Relaxed structures from a DFT study of these cases:
- tetrakis(dimethylamido)hafnium adsorbed on aminated monoclinic HfO2(001), with 3.8 bridging NH2 and 3.8 bridging OH per nm²
- the reaction O-H* + Hf(NMe2)4 → O-Hf(NMe2)3* + HNMe2 (Hf(NMe2)4 = tetrakis(dimethylamido)hafnium) on aminated monoclinic HfO2(001), with 3.8 bridging NH2 and 3.8 bridging OH per nm²
- the reaction Hf(NMe2)4 → HfC8H24N4(H)* (in which the surface's O-H bond parts, with what it took from the surface in brackets; Hf(NMe2)4 = tetrakis(dimethylamido)hafnium) on aminated monoclinic HfO2(001), with 3.8 bridging NH2 and 3.8 bridging OH per nm²
- the reaction N-H* + Hf(NMe2)4 → N-Hf(NMe2)3* + HNMe2 (Hf(NMe2)4 = tetrakis(dimethylamido)hafnium) on aminated monoclinic HfO2(001), with 3.8 bridging NH2 and 3.8 bridging OH per nm²

They can include metastable forms and reference structures, such as a clean host or a free molecule. Learned potentials proposed many of the starting structures, and made any amorphous part.

A slab (C8H48Hf33N12O64), relaxed in r2SCAN+rVV10 with the first 40 atoms held:
165
Lattice="10.179 0 0 0 10.3684 0 0 0 35" pbc="T T F"
H 4.284 1.05 6.001
H 9.374 1.047 6
H 4.287 6.232 6
H 9.374 6.232 6.001
H 3.098 2.048 6.49
H 8.188 2.046 6.488
H 3.101 7.232 6.486
H 8.187 7.23 6.488
N 3.767 1.36 6.815
N 8.857 1.359 6.814
N 3.769 6.544 6.813
N 8.856 6.543 6.814
O 4.429 3.962 7.258
O 9.518 3.962 7.258
O 4.428 9.146 7.258
O 9.518 9.146 7.258
H 0.518 0.019 7.366
H 5.608 0.019 7.366
H 0.519 5.203 7.366
H 5.607 5.203 7.37
O 1.145 0.739 7.639
O 6.234 0.739 7.64
O 1.146 5.924 7.638
O 6.234 5.924 7.642
Hf 2.993 4.974 8.156
Hf 8.082 4.974 8.157
Hf 2.992 10.158 8.157
Hf 8.082 10.158 8.157
Hf 5.071 2.412 8.382
Hf 10.161 2.412 8.382
Hf 5.071 7.597 8.382
Hf 10.16 7.596 8.382
O 1.775 3.385 8.637
O 6.864 3.384 8.637
O 1.775 8.568 8.637
O 6.864 8.569 8.637
O 3.574 1.24 9.471
O 8.664 1.239 9.47
O 3.574 6.424 9.47
O 8.663 6.423 9.471
O 4.038 3.898 9.774
O 9.128 3.897 9.774
O 4.038 9.082 9.775
O 9.128 9.081 9.775
O 0.783 1.689 10.327
O 5.872 1.689 10.327
O 0.782 6.873 10.327
O 5.871 6.875 10.328
Hf 2.464 2.776 10.657
Hf 7.554 2.775 10.656
Hf 2.463 7.96 10.657
Hf 7.553 7.96 10.657
Hf 4.698 0.223 11.109
Hf 9.788 0.223 11.11
Hf 4.697 5.408 11.109
Hf 9.787 5.407 11.11
O 1.319 4.299 11.371
O 6.41 4.3 11.367
O 1.32 9.482 11.372
O 6.409 9.483 11.369
O 3.127 1.333 12.048
O 8.218 1.333 12.046
O 3.127 6.517 12.047
O 8.218 6.517 12.046
O 3.624 3.84 12.33
O 8.715 3.839 12.331
O 3.625 9.024 12.333
O 8.714 9.024 12.332
O 0.342 0.87 13.014
O 5.429 0.868 13.012
O 0.341 6.055 13.015
O 5.428 6.053 13.015
Hf 7.144 4.948 13.267
Hf 2.059 4.951 13.27
Hf 2.058 10.135 13.271
Hf 7.146 10.133 13.268
Hf 4.287 2.401 13.72
Hf 9.378 2.402 13.72
Hf 4.288 7.587 13.723
Hf 9.376 7.585 13.72
O 0.894 3.467 14.034
O 5.984 3.462 14.028
O 5.983 8.649 14.034
O 0.89 8.655 14.037
O 2.708 1.28 14.616
O 7.801 1.275 14.61
O 2.71 6.465 14.613
O 7.797 6.46 14.61
O 3.192 3.944 14.901
O 8.276 3.936 14.9
O 3.189 9.129 14.905
O 8.277 9.122 14.902
O 4.965 1.812 15.743
O 10.053 1.816 15.754
O 4.961 7.002 15.757
O 10.046 7.004 15.75
Hf 1.68 2.76 15.986
Hf 6.769 2.752 15.982
Hf 1.675 7.943 15.983
Hf 6.77 7.94 15.985
Hf 3.75 0.219 16.236
Hf 8.845 0.21 16.227
Hf 3.75 5.398 16.234
Hf 8.842 5.394 16.222
O 5.614 4.444 16.676
O 0.522 4.455 16.681
O 0.526 9.634 16.704
O 5.615 9.63 16.688
H 1.146 5.177 16.97
H 6.234 5.158 16.982
H 6.235 10.346 16.988
H 1.148 10.355 16.994
O 2.307 1.225 17.146
O 7.413 1.222 17.137
O 2.284 6.399 17.13
O 7.411 6.406 17.14
N 2.979 3.827 17.554
N 8.067 3.821 17.56
N 2.987 8.996 17.555
N 8.07 9.004 17.562
H 3.629 3.123 17.886
H 8.719 3.117 17.886
H 3.675 8.317 17.859
H 8.731 8.309 17.888
H 2.451 4.131 18.368
H 7.549 4.137 18.372
H 2.47 9.274 18.38
H 7.544 9.31 18.373
H 4.81 1.252 18.557
H 5.435 6.561 18.647
H 5.825 2.611 19.076
H 3.71 6.389 19.082
H 0.222 4.051 19.235
C 5.247 1.76 19.439
C 4.721 6.501 19.486
H 1.079 6.34 19.813
H 5.948 1.036 19.884
H 2.879 0.593 19.998
H 1.013 2.646 19.962
H 4.765 7.478 19.999
H 7.144 5.587 20.142
C 0.678 3.668 20.16
N 4.226 2.182 20.357
N 5.048 5.407 20.374
N 1.788 4.495 20.584
C 3.423 1.069 20.828
C 1.397 5.881 20.763
H 10.065 3.629 20.923
C 6.378 5.55 20.932
Hf 3.711 4.021 21.052
H 2.237 6.479 21.142
H 4.039 0.299 21.316
H 0.573 5.983 21.484
H 6.48 6.474 21.522
H 2.683 1.407 21.563
H 6.616 4.709 21.591
H 5.598 2.693 22.985
N 3.866 3.878 23.082
H 2.144 4.986 23.547
C 4.95 3.169 23.727
C 2.962 4.462 24.048
H 5.575 3.838 24.339
H 4.577 2.376 24.393
H 2.514 3.697 24.701
H 3.473 5.184 24.703

A slab (C6H41Hf33N11O64), relaxed in r2SCAN+rVV10 with the first 40 atoms held:
155
Lattice="10.179 0 0 0 10.3684 0 0 0 35" pbc="T T F"
H 4.284 1.05 6.001
H 9.374 1.047 6
H 4.287 6.232 6
H 9.374 6.232 6.001
H 3.098 2.048 6.49
H 8.188 2.046 6.488
H 3.101 7.232 6.486
H 8.187 7.23 6.488
N 3.767 1.36 6.815
N 8.857 1.359 6.814
N 3.769 6.544 6.813
N 8.856 6.543 6.814
O 4.429 3.962 7.258
O 9.518 3.962 7.258
O 4.428 9.146 7.258
O 9.518 9.146 7.258
H 0.518 0.019 7.366
H 5.608 0.019 7.366
H 0.519 5.203 7.366
H 5.607 5.203 7.37
O 1.145 0.739 7.639
O 6.234 0.739 7.64
O 1.146 5.924 7.638
O 6.234 5.924 7.642
Hf 2.993 4.974 8.156
Hf 8.082 4.974 8.157
Hf 2.992 10.158 8.157
Hf 8.082 10.158 8.157
Hf 5.071 2.412 8.382
Hf 10.161 2.412 8.382
Hf 5.071 7.597 8.382
Hf 10.16 7.596 8.382
O 1.775 3.385 8.637
O 6.864 3.384 8.637
O 1.775 8.568 8.637
O 6.864 8.569 8.637
O 3.574 1.24 9.471
O 8.664 1.239 9.47
O 3.574 6.424 9.47
O 8.663 6.423 9.471
O 4.038 3.892 9.772
O 9.126 3.896 9.777
O 4.04 9.083 9.774
O 9.127 9.081 9.783
O 0.782 1.689 10.328
O 5.874 1.689 10.324
O 0.783 6.874 10.323
O 5.874 6.874 10.321
Hf 2.465 2.773 10.658
Hf 7.555 2.772 10.657
Hf 2.458 7.968 10.653
Hf 7.549 7.964 10.661
Hf 4.701 0.225 11.108
Hf 9.791 0.225 11.121
Hf 4.703 5.402 11.101
Hf 9.784 5.412 11.106
O 1.318 4.298 11.365
O 6.409 4.286 11.369
O 1.315 9.485 11.376
O 6.422 9.5 11.365
O 3.135 1.334 12.044
O 3.127 6.517 12.038
O 8.221 6.525 12.039
O 8.214 1.338 12.067
O 3.627 3.838 12.336
O 8.716 3.843 12.343
O 3.615 9.031 12.323
O 8.716 9.036 12.361
O 0.344 0.877 13.019
O 5.444 0.883 13.013
O 0.343 6.062 13.004
O 5.439 6.053 12.977
Hf 2.04 4.928 13.267
Hf 7.153 4.949 13.269
Hf 2.07 10.15 13.284
Hf 7.148 10.147 13.279
Hf 4.299 2.402 13.734
Hf 9.372 2.406 13.74
Hf 4.249 7.551 13.673
Hf 9.391 7.589 13.729
O 0.896 3.448 14.028
O 5.963 8.638 13.961
O 0.897 8.677 14.049
O 5.982 3.498 14.08
O 2.763 1.266 14.613
O 2.676 6.446 14.599
O 7.818 6.441 14.589
O 7.79 1.276 14.664
O 3.184 3.918 14.903
O 8.286 3.944 14.94
O 3.219 9.105 14.915
O 8.25 9.109 14.962
O 4.963 6.895 15.621
O 10.083 1.779 15.732
O 10.087 7.012 15.737
O 5.013 1.823 15.783
Hf 6.621 7.992 15.901
Hf 1.711 2.703 15.991
Hf 6.773 2.818 16.021
Hf 1.704 7.96 15.995
Hf 8.883 0.207 16.228
Hf 3.719 5.378 16.214
Hf 8.82 5.492 16.233
Hf 3.898 0.134 16.273
O 0.494 4.432 16.661
O 5.607 4.492 16.738
O 5.627 9.484 16.708
O 0.54 9.641 16.702
H 1.11 5.128 16.989
H 6.197 5.215 17.045
H 1.187 10.361 16.969
O 2.363 1.171 17.112
O 2.341 6.424 17.143
O 7.462 6.639 17.15
O 7.568 1.359 17.239
N 2.966 3.799 17.555
N 8.036 3.956 17.592
N 2.987 9.005 17.606
H 3.648 3.12 17.873
H 8.772 3.335 17.911
H 3.599 8.293 17.989
H 7.266 9.101 18.049
N 8.235 9.412 17.975
H 2.463 4.11 18.378
H 7.522 4.271 18.406
H 8.804 8.664 18.351
H 2.441 9.37 18.378
H 3.962 1.592 19.161
Hf 7.695 0.844 19.296
H 4.892 0.118 19.462
H 1.273 0.971 19.539
H 0.546 3.37 19.612
H 5.219 3.861 19.591
H 7.315 7.82 19.727
C 4.741 1.149 19.804
N 9.478 1.676 19.842
N 5.988 1.885 19.778
H 0.071 10.077 19.868
C 0.373 0.728 20.124
H 9.063 3.728 20.096
C 9.879 3.013 20.219
C 5.83 3.234 20.263
H 6.8 3.728 20.38
C 7.242 8.271 20.718
N 7.415 9.7 20.679
H 4.316 1.095 20.82
H 6.257 7.995 21.13
H 0.643 0.735 21.191
H 0.016 3.05 21.272
H 5.346 3.252 21.253
H 7.995 7.784 21.361
H 7.441 0.966 22.021
C 7.272 10.252 22.015
H 6.265 10.08 22.43
H 7.996 9.808 22.715

A slab (C6H41Hf33N11O64), relaxed in r2SCAN+rVV10 with the first 40 atoms held:
155
Lattice="10.179 0 0 0 10.3684 0 0 0 35" pbc="T T F"
H 4.284 1.05 6.001
H 9.374 1.047 6
H 4.287 6.232 6
H 9.374 6.232 6.001
H 3.098 2.048 6.49
H 8.188 2.046 6.488
H 3.101 7.232 6.486
H 8.187 7.23 6.488
N 3.767 1.36 6.815
N 8.857 1.359 6.814
N 3.769 6.544 6.813
N 8.856 6.543 6.814
O 4.429 3.962 7.258
O 9.518 3.962 7.258
O 4.428 9.146 7.258
O 9.518 9.146 7.258
H 0.518 0.019 7.366
H 5.608 0.019 7.366
H 0.519 5.203 7.366
H 5.607 5.203 7.37
O 1.145 0.739 7.639
O 6.234 0.739 7.64
O 1.146 5.924 7.638
O 6.234 5.924 7.642
Hf 2.993 4.974 8.156
Hf 8.082 4.974 8.157
Hf 2.992 10.158 8.157
Hf 8.082 10.158 8.157
Hf 5.071 2.412 8.382
Hf 10.161 2.412 8.382
Hf 5.071 7.597 8.382
Hf 10.16 7.596 8.382
O 1.775 3.385 8.637
O 6.864 3.384 8.637
O 1.775 8.568 8.637
O 6.864 8.569 8.637
O 3.574 1.24 9.471
O 8.664 1.239 9.47
O 3.574 6.424 9.47
O 8.663 6.423 9.471
O 4.041 3.893 9.768
O 9.126 3.896 9.77
O 4.04 9.082 9.776
O 9.129 9.084 9.785
O 0.774 1.705 10.344
O 5.874 1.684 10.32
O 0.774 6.889 10.333
O 5.877 6.871 10.318
Hf 7.555 2.768 10.65
Hf 2.471 2.773 10.658
Hf 2.451 7.979 10.659
Hf 7.552 7.961 10.659
Hf 4.7 0.224 11.11
Hf 9.805 0.218 11.127
Hf 4.698 5.407 11.098
Hf 9.784 5.407 11.1
O 1.332 4.312 11.342
O 6.401 4.283 11.365
O 1.343 9.521 11.363
O 6.418 9.491 11.368
O 3.124 6.524 12.036
O 8.223 6.524 12.036
O 3.133 1.329 12.059
O 8.221 1.336 12.061
O 3.631 3.826 12.325
O 8.705 3.84 12.321
O 3.624 9.042 12.336
O 8.718 9.034 12.36
O 5.451 0.882 13.004
O 0.327 6.019 13.005
O 5.433 6.064 12.978
O 0.329 0.841 13.063
Hf 2.054 4.931 13.245
Hf 7.13 4.936 13.259
Hf 7.148 10.139 13.273
Hf 2.091 10.158 13.327
Hf 4.283 2.377 13.74
Hf 9.362 2.412 13.712
Hf 4.246 7.579 13.68
Hf 9.409 7.575 13.708
O 0.978 8.575 13.932
O 0.895 3.439 13.99
O 5.971 8.645 13.984
O 5.968 3.479 14.081
O 2.735 1.296 14.641
O 7.781 1.274 14.643
O 2.701 6.441 14.585
O 7.81 6.432 14.577
O 3.182 3.923 14.875
O 8.275 3.937 14.902
O 3.276 9.139 14.982
O 8.262 9.098 14.975
O 4.983 6.879 15.621
O 10.089 7.012 15.697
O 5.013 1.78 15.795
O 9.999 1.88 15.759
Hf 1.674 2.731 15.945
Hf 6.653 7.903 15.87
Hf 1.724 7.957 15.928
Hf 6.795 2.753 15.998
Hf 8.912 0.219 16.197
Hf 3.725 5.365 16.196
Hf 8.847 5.454 16.198
O 0.63 9.741 16.344
Hf 3.893 0.202 16.535
O 0.506 4.478 16.624
H 1.246 0.088 16.715
O 5.613 4.454 16.712
H 1.133 5.179 16.935
O 5.736 9.388 16.86
O 2.246 1.195 17.119
H 6.198 5.146 17.075
O 2.354 6.415 17.114
O 7.556 6.641 17.142
O 7.459 1.216 17.236
N 2.909 3.803 17.49
N 8.052 3.887 17.55
N 2.789 8.969 17.627
H 3.559 3.094 17.791
H 8.686 8.288 17.841
H 8.772 3.242 17.856
N 8.604 9.298 17.951
H 3.254 8.218 18.119
H 2.403 4.1 18.316
H 2.171 9.405 18.301
H 5.399 2.757 18.372
H 7.554 4.162 18.39
H 4.863 7.483 18.408
H 9.271 9.538 18.682
Hf 6.651 10.107 18.693
N 4.679 0.779 18.77
H 9.242 1.532 19.144
C 4.949 2.17 19.173
H 5.889 6.313 19.234
C 5.362 7.273 19.357
H 4.028 2.675 19.488
N 6.284 8.333 19.697
C 3.824 0.244 19.847
H 2.802 0.644 19.759
H 3.783 9.527 19.833
H 5.635 2.215 20.028
H 4.587 7.121 20.126
N 7.647 0.713 20.24
C 8.829 1.534 20.158
H 7.767 6.969 20.327
H 8.634 2.587 20.425
C 7.212 7.845 20.703
H 4.209 0.543 20.83
H 9.621 1.18 20.84
H 7.938 8.613 20.972
C 7.159 0.678 21.604
H 6.692 7.53 21.621
H 6.3 0.007 21.694
H 6.845 1.674 21.958
H 7.931 0.321 22.305

A slab (C6H41Hf33N11O64), relaxed in r2SCAN+rVV10 with the first 40 atoms held:
155
Lattice="10.179 0 0 0 10.3684 0 0 0 35" pbc="T T F"
H 4.284 1.05 6.001
H 9.374 1.047 6
H 4.287 6.232 6
H 9.374 6.232 6.001
H 3.098 2.048 6.49
H 8.188 2.046 6.488
H 3.101 7.232 6.486
H 8.187 7.23 6.488
N 3.767 1.36 6.815
N 8.857 1.359 6.814
N 3.769 6.544 6.813
N 8.856 6.543 6.814
O 4.429 3.962 7.258
O 9.518 3.962 7.258
O 4.428 9.146 7.258
O 9.518 9.146 7.258
H 0.518 0.019 7.366
H 5.608 0.019 7.366
H 0.519 5.203 7.366
H 5.607 5.203 7.37
O 1.145 0.739 7.639
O 6.234 0.739 7.64
O 1.146 5.924 7.638
O 6.234 5.924 7.642
Hf 2.993 4.974 8.156
Hf 8.082 4.974 8.157
Hf 2.992 10.158 8.157
Hf 8.082 10.158 8.157
Hf 5.071 2.412 8.382
Hf 10.161 2.412 8.382
Hf 5.071 7.597 8.382
Hf 10.16 7.596 8.382
O 1.775 3.385 8.637
O 6.864 3.384 8.637
O 1.775 8.568 8.637
O 6.864 8.569 8.637
O 3.574 1.24 9.471
O 8.664 1.239 9.47
O 3.574 6.424 9.47
O 8.663 6.423 9.471
O 4.038 3.898 9.773
O 9.127 3.896 9.773
O 4.038 9.082 9.774
O 9.13 9.083 9.771
O 0.78 1.692 10.33
O 5.871 1.691 10.329
O 0.781 6.875 10.328
O 5.871 6.875 10.33
Hf 2.464 2.775 10.656
Hf 7.553 2.775 10.659
Hf 2.464 7.96 10.657
Hf 7.555 7.962 10.656
Hf 4.696 0.223 11.111
Hf 9.787 0.222 11.112
Hf 4.697 5.407 11.109
Hf 9.788 5.404 11.108
O 1.321 4.297 11.368
O 6.407 4.294 11.372
O 1.323 9.49 11.364
O 6.41 9.488 11.365
O 3.126 1.334 12.048
O 3.129 6.516 12.044
O 8.217 6.514 12.043
O 8.213 1.334 12.059
O 3.625 3.837 12.33
O 8.713 3.838 12.331
O 3.628 9.024 12.329
O 8.714 9.022 12.315
O 0.333 0.866 13.023
O 5.426 0.87 13.02
O 0.343 6.049 13.006
O 5.427 6.046 13.014
Hf 7.145 4.949 13.268
Hf 2.06 4.951 13.265
Hf 2.057 10.133 13.267
Hf 7.147 10.137 13.264
Hf 4.279 2.403 13.724
Hf 9.373 2.403 13.733
Hf 4.301 7.591 13.723
Hf 9.381 7.584 13.707
O 0.883 3.474 14.036
O 5.98 3.462 14.047
O 0.903 8.639 14.012
O 6.006 8.636 14.013
O 2.7 1.284 14.614
O 2.717 6.464 14.606
O 7.807 6.462 14.604
O 7.777 1.278 14.655
O 3.184 3.943 14.897
O 8.267 3.939 14.894
O 3.189 9.13 14.896
O 8.298 9.135 14.865
O 4.976 7.005 15.749
O 10.062 6.997 15.734
O 4.953 1.823 15.768
O 10.031 1.834 15.758
Hf 6.759 2.749 15.98
Hf 1.664 2.775 15.993
Hf 1.69 7.935 15.973
Hf 6.793 7.961 15.99
Hf 3.724 0.225 16.231
Hf 8.871 0.176 16.22
Hf 3.758 5.406 16.218
Hf 8.841 5.402 16.212
O 0.546 9.642 16.641
O 5.579 9.632 16.598
O 0.515 4.464 16.71
O 5.625 4.452 16.676
H 6.187 10.358 16.889
H 1.143 5.18 16.997
H 6.243 5.17 16.976
H 1.147 10.367 16.972
O 2.278 1.238 17.138
O 2.322 6.412 17.131
O 7.417 6.411 17.133
O 7.36 1.157 17.222
N 2.978 3.839 17.542
N 8.065 3.79 17.519
N 8.038 9.045 17.539
N 2.974 9.014 17.557
H 8.767 3.124 17.822
H 8.679 8.315 17.843
H 3.65 3.147 17.851
H 3.653 8.338 17.888
H 2.476 4.142 18.37
H 7.584 4.106 18.353
H 2.444 9.31 18.369
H 5.743 2.484 18.732
H 4.146 1.719 18.969
Hf 7.608 10.327 19.177
H 1.27 0.728 19.412
C 5.131 1.912 19.435
H 7.605 7.003 19.383
H 0.326 9.594 19.498
N 9.356 0.987 19.591
H 0.025 2.941 19.612
N 5.77 0.68 19.822
C 0.397 0.248 19.879
H 8.485 2.85 20.047
C 9.444 2.331 20.127
H 4.931 2.569 20.299
H 3.914 10.129 20.26
C 7.784 7.331 20.407
N 7.803 8.771 20.488
C 4.894 10.325 20.727
H 8.735 6.891 20.754
H 0.587 0.19 20.962
H 6.993 6.901 21.044
H 5.331 9.367 21.007
H 9.716 2.315 21.194
H 4.696 0.531 21.646
C 8.009 9.22 21.853
H 8.025 10.315 21.912
H 8.963 8.857 22.263
H 7.209 8.873 22.524

A slab (C6H41Hf33N11O64), relaxed in r2SCAN+rVV10 with the first 40 atoms held:
155
Lattice="10.179 0 0 0 10.3684 0 0 0 35" pbc="T T F"
H 4.284 1.05 6.001
H 9.374 1.047 6
H 4.287 6.232 6
H 9.374 6.232 6.001
H 3.098 2.048 6.49
H 8.188 2.046 6.488
H 3.101 7.232 6.486
H 8.187 7.23 6.488
N 3.767 1.36 6.815
N 8.857 1.359 6.814
N 3.769 6.544 6.813
N 8.856 6.543 6.814
O 4.429 3.962 7.258
O 9.518 3.962 7.258
O 4.428 9.146 7.258
O 9.518 9.146 7.258
H 0.518 0.019 7.366
H 5.608 0.019 7.366
H 0.519 5.203 7.366
H 5.607 5.203 7.37
O 1.145 0.739 7.639
O 6.234 0.739 7.64
O 1.146 5.924 7.638
O 6.234 5.924 7.642
Hf 2.993 4.974 8.156
Hf 8.082 4.974 8.157
Hf 2.992 10.158 8.157
Hf 8.082 10.158 8.157
Hf 5.071 2.412 8.382
Hf 10.161 2.412 8.382
Hf 5.071 7.597 8.382
Hf 10.16 7.596 8.382
O 1.775 3.385 8.637
O 6.864 3.384 8.637
O 1.775 8.568 8.637
O 6.864 8.569 8.637
O 3.574 1.24 9.471
O 8.664 1.239 9.47
O 3.574 6.424 9.47
O 8.663 6.423 9.471
O 4.037 3.898 9.773
O 9.128 3.894 9.768
O 4.034 9.082 9.781
O 9.135 9.083 9.767
O 0.786 1.689 10.33
O 5.869 1.69 10.329
O 0.78 6.875 10.326
O 5.871 6.875 10.327
Hf 7.556 7.96 10.648
Hf 2.468 2.775 10.658
Hf 7.554 2.772 10.652
Hf 2.458 7.965 10.665
Hf 4.691 0.225 11.114
Hf 9.806 0.215 11.115
Hf 4.69 5.414 11.109
Hf 9.788 5.401 11.101
O 1.321 4.294 11.364
O 6.4 4.297 11.362
O 1.333 9.488 11.386
O 6.406 9.489 11.351
O 8.222 1.327 12.05
O 3.121 6.521 12.046
O 8.218 6.509 12.034
O 3.118 1.333 12.072
O 3.623 3.83 12.328
O 8.704 3.831 12.316
O 8.717 9.015 12.301
O 3.629 9.036 12.355
O 0.339 0.86 13.036
O 5.429 0.872 13.011
O 0.347 6.047 12.995
O 5.418 6.059 13.013
Hf 7.13 4.948 13.246
Hf 7.145 10.131 13.239
Hf 2.064 4.948 13.259
Hf 2.083 10.147 13.322
Hf 4.264 2.382 13.739
Hf 9.358 2.389 13.715
Hf 4.288 7.612 13.744
Hf 9.398 7.581 13.689
O 0.858 3.481 14.032
O 5.961 3.466 14.037
O 0.912 8.645 14.018
O 6.009 8.634 14.007
O 7.759 1.265 14.628
O 2.712 6.469 14.604
O 7.816 6.456 14.58
O 2.694 1.303 14.679
O 8.298 9.128 14.837
O 3.17 3.944 14.88
O 8.256 3.937 14.867
O 3.2 9.168 14.971
O 4.985 6.981 15.744
O 10.059 6.988 15.709
O 4.962 1.803 15.765
O 9.978 1.83 15.754
Hf 6.756 2.764 15.945
Hf 6.822 7.881 15.932
Hf 1.618 2.767 15.97
Hf 1.686 7.943 15.965
Hf 8.838 0.145 16.208
Hf 3.747 5.394 16.204
Hf 8.868 5.376 16.188
H 6.136 0.006 16.442
Hf 3.701 0.298 16.47
O 5.598 9.568 16.607
O 0.52 4.466 16.717
O 5.623 4.454 16.663
O 0.487 9.624 16.668
H 1.093 0.004 16.964
H 1.16 5.185 16.987
H 6.252 5.169 16.955
O 2.31 6.389 17.121
O 7.443 6.36 17.113
O 2.11 1.228 17.181
O 7.317 1.155 17.157
N 2.964 3.801 17.493
N 8.078 3.769 17.503
N 7.969 8.997 17.489
N 2.881 8.957 17.583
H 3.635 3.094 17.757
H 8.765 3.096 17.826
H 3.528 8.254 17.92
H 8.601 8.332 17.924
H 5.597 2.738 18.338
H 2.476 4.062 18.342
H 7.599 4.115 18.327
H 5.394 7.264 18.361
H 2.306 9.21 18.378
N 4.726 0.805 18.696
Hf 6.727 10.106 18.776
C 5.135 2.15 19.129
H 4.287 2.729 19.516
C 5.42 7.307 19.454
C 3.867 0.337 19.805
H 2.892 0.845 19.771
H 5.96 6.407 19.787
H 4.382 7.215 19.821
H 3.716 9.632 19.772
N 6.049 8.521 19.917
H 9.574 2.023 19.97
H 5.848 2.105 19.972
H 7.892 2.575 19.999
N 8.12 0.488 20.078
H 10.062 10.007 20.175
C 8.574 1.822 20.393
H 8.725 8.857 20.383
C 9.056 9.875 20.605
H 4.324 0.563 20.78
C 6.035 8.551 21.366
H 8.654 1.975 21.48
H 6.51 9.459 21.742
H 9.152 9.959 21.698
H 6.567 7.686 21.793
H 5.007 8.521 21.762

A slab (C6H41Hf33N11O64), relaxed in r2SCAN+rVV10 with the first 40 atoms held:
155
Lattice="10.179 0 0 0 10.3684 0 0 0 35" pbc="T T F"
H 4.284 1.05 6.001
H 9.374 1.047 6
H 4.287 6.232 6
H 9.374 6.232 6.001
H 3.098 2.048 6.49
H 8.188 2.046 6.488
H 3.101 7.232 6.486
H 8.187 7.23 6.488
N 3.767 1.36 6.815
N 8.857 1.359 6.814
N 3.769 6.544 6.813
N 8.856 6.543 6.814
O 4.429 3.962 7.258
O 9.518 3.962 7.258
O 4.428 9.146 7.258
O 9.518 9.146 7.258
H 0.518 0.019 7.366
H 5.608 0.019 7.366
H 0.519 5.203 7.366
H 5.607 5.203 7.37
O 1.145 0.739 7.639
O 6.234 0.739 7.64
O 1.146 5.924 7.638
O 6.234 5.924 7.642
Hf 2.993 4.974 8.156
Hf 8.082 4.974 8.157
Hf 2.992 10.158 8.157
Hf 8.082 10.158 8.157
Hf 5.071 2.412 8.382
Hf 10.161 2.412 8.382
Hf 5.071 7.597 8.382
Hf 10.16 7.596 8.382
O 1.775 3.385 8.637
O 6.864 3.384 8.637
O 1.775 8.568 8.637
O 6.864 8.569 8.637
O 3.574 1.24 9.471
O 8.664 1.239 9.47
O 3.574 6.424 9.47
O 8.663 6.423 9.471
O 4.039 3.893 9.772
O 9.127 3.897 9.775
O 4.04 9.083 9.772
O 9.127 9.082 9.78
O 0.78 1.692 10.332
O 5.874 1.689 10.325
O 0.781 6.877 10.326
O 5.873 6.875 10.322
Hf 2.465 2.774 10.658
Hf 7.555 2.773 10.657
Hf 2.46 7.967 10.654
Hf 7.551 7.963 10.659
Hf 4.699 0.223 11.108
Hf 9.79 0.223 11.121
Hf 4.702 5.402 11.101
Hf 9.786 5.411 11.106
O 1.321 4.302 11.361
O 6.411 4.289 11.365
O 1.318 9.49 11.37
O 6.419 9.497 11.366
O 3.133 1.333 12.045
O 3.126 6.515 12.039
O 8.221 6.523 12.037
O 8.212 1.337 12.072
O 3.627 3.837 12.334
O 8.718 3.84 12.337
O 3.617 9.029 12.321
O 8.714 9.031 12.349
O 0.337 0.867 13.027
O 5.44 0.878 13.015
O 5.437 6.049 12.982
O 0.337 6.053 13.011
Hf 2.042 4.931 13.265
Hf 7.154 4.952 13.266
Hf 2.069 10.146 13.282
Hf 7.148 10.145 13.275
Hf 4.295 2.4 13.731
Hf 9.374 2.409 13.737
Hf 4.26 7.555 13.681
Hf 9.385 7.589 13.726
O 0.903 3.436 14.017
O 5.969 8.641 13.971
O 0.903 8.659 14.032
O 5.987 3.486 14.064
O 2.755 1.266 14.614
O 2.682 6.446 14.597
O 7.815 6.446 14.586
O 7.784 1.283 14.679
O 3.185 3.92 14.901
O 8.285 3.947 14.923
O 3.215 9.108 14.903
O 8.255 9.127 14.934
O 4.961 6.92 15.637
O 10.065 1.791 15.749
O 10.069 7.028 15.75
O 5.012 1.826 15.773
Hf 6.638 8.015 15.926
Hf 1.705 2.71 15.989
Hf 6.779 2.804 15.998
Hf 1.703 7.954 15.981
Hf 8.863 0.21 16.231
Hf 3.729 5.381 16.21
Hf 8.806 5.488 16.228
Hf 3.893 0.136 16.261
O 0.487 4.445 16.632
O 5.62 4.491 16.693
O 5.621 9.504 16.703
O 0.542 9.654 16.667
H 1.181 0 16.953
H 1.105 5.145 16.951
H 6.212 5.215 17.01
O 2.385 1.195 17.124
O 2.335 6.422 17.134
O 7.421 6.59 17.146
O 7.514 1.31 17.29
N 2.927 3.826 17.558
N 8.055 3.918 17.561
N 2.986 8.998 17.585
H 8.795 3.279 17.827
H 3.534 3.106 17.924
N 8.288 9.221 17.853
H 3.613 8.293 17.952
H 9.012 8.545 18.07
H 7.425 8.801 18.195
H 2.401 4.19 18.345
H 5.247 2.463 18.418
H 7.544 4.133 18.41
H 2.445 9.345 18.368
Hf 7.744 0.627 19.282
H 1.472 0.462 19.453
C 5.365 2.738 19.47
H 0.736 2.772 19.48
H 5.38 3.839 19.519
H 0.303 9.512 19.666
N 9.67 1.087 19.77
C 0.573 0.147 20.003
N 6.55 2.13 19.998
H 4.454 2.407 20.002
H 9.265 3.141 20.025
C 10.09 2.433 20.125
H 7.102 7.401 20.24
H 4.952 8.673 20.389
N 6.899 9.512 20.446
H 8.612 8.284 20.514
H 5.017 0.059 20.626
C 7.55 8.258 20.772
C 5.516 9.488 20.874
H 0.835 0.089 21.07
H 0.268 2.478 21.165
C 6.722 2.403 21.412
H 6.858 3.478 21.606
H 7.604 1.885 21.805
H 7.484 8.045 21.849
H 5.857 2.064 22.003
H 5.43 9.332 21.961
